First-principles data

Q: What does PET-OMAD-S (machine-learned potential) give for Al3P2As (P3m1) (-3.6% biaxial strain in the (0001) plane)?
A: The volume is 20.2 Å³/atom.

Task: estimate the GFN1-xTB (tight binding) result for 3R-MoS2 (R3m) (+2.25% biaxial strain in the (0001) plane) (remark: doubtful: it relaxed to a cell whose proportions differ from the given one's by over 8%).
Answer: energy relative to the unstrained cell 10.34 meV/atom and mean in-plane stress, positive in tension 3.989 GPa

Q: What does rVV10 give for OSe5Sr2Zr2 (Amm2, orthorhombic) (at 3 GPa)?
A: The calculated band gap is 0.00 eV.

Task: estimate the DFT (PBE) result for As2MoNb (Pmm2, orthorhombic) (+2% biaxial strain in the (010) plane).
Answer: calculated band gap 0.00 eV